Simulation summary

| crystal | space group | theory | width of the transparency window above the lowest plasmon [eV] | hyperbolic bandwidth [eV] | metric chroma (C*) | lightness L* | CIELAB red–green component | CIELAB b* |
|---|---|---|---|---|---|---|---|---|
| Sc2GeO2 | I4/mmm | r2SCAN+rVV10 | 0.06 | 1.85 | 41 | 63 | 40 | 9 |
| NiSbO4 | Cmmm | r2SCAN | 0.20 | 0.70 | 3 | 49 | 1 | 3 |
| Sr2BiO4 | Pbam | r2SCAN | 1.16 | 0.47 | 6 | 48 | -5 | -2 |
| NaB6 | Pm-3m | r2SCAN | 1.38 | 0.00 | 87 | 68 | 43 | 76 |
| MgSb3O6 | R-3 | r2SCAN+rVV10 | 0.03 | 0.28 | 5 | 50 | 4 | 2 |
| La3Al2O7 | I4/mmm | r2SCAN | 0.03 | 0.42 | 10 | 38 | 6 | -8 |
| hafnium ditelluride | P-3m1 | r2SCAN | 0.40 | 0.10 | 26 | 72 | 3 | 26 |
| RbSrNb2O6 | P4/mmm | r2SCAN+rVV10 | 2.30 | 0.00 | 24 | 20 | -1 | -24 |
| MgZr4N5 | C2/m | r2SCAN | 0.29 | 0.00 | 72 | 84.6 | -6 | 72 |
| La4Bi3Se | P2/c | r2SCAN | 0.29 | 0.00 | 2 | 66 | 0.00 | -2 |
| KBaAg2Te4 | I4mm | r2SCAN+rVV10 | 0.09 | 1.70 | 31 | 50 | 31 | -1 |
| Ba2O | P4/nmm | r2SCAN | 0.00 | 0.35 | 3 | 67 | 0.00 | 3 |
| La3P2Te | P-3m1 | r2SCAN | 0.62 | 0.27 | 4 | 61 | -1 | -3 |
| Y2ZrN3 | C2/m | r2SCAN | 0.71 | 0.00 | 52 | 34 | 46 | -24 |
| Ca3CrS5 | P63/mcm | r2SCAN | 0.00 | 1.16 | 6 | 55 | -4 | -5 |
| TlMo6O17 | P-3m1 | r2SCAN | 1.61 | 0.64 | 53 | 38.7 | 53 | 1 |
| La4HfN5 | I4 | r2SCAN | 0.63 | 0.00 | 4 | 54 | -1 | -3 |
| Sc11Se12 | Cmmm | r2SCAN | 0.00 | 0.00 | 42 | 45 | 42 | 2 |
| Y2ScTe4 | C2/m | r2SCAN | 0.61 | 0.00 | 6 | 61.7 | -1 | -6 |
| NaAg2Te2 | P-3m1 | r2SCAN | 0.00 | 0.11 | 20 | 39 | 5 | -19 |
| ZrTaN2 | P4/mmm | r2SCAN | 0.00 | 0.00 | 6 | 96 | -1 | 6 |
| Cs6Hg4Cd | P63mc | r2SCAN+rVV10 | 0.00 | 0.00 | 8 | 65 | -7 | 4 |
| Nd2BiO2 | I4/mmm | r2SCAN | 0.47 | 1.79 | 46 | 53 | 45 | 7 |
| Ga11Se16 | P-4m2 | r2SCAN | 0.83 | 0.00 | 5 | 61 | 0.00 | -5 |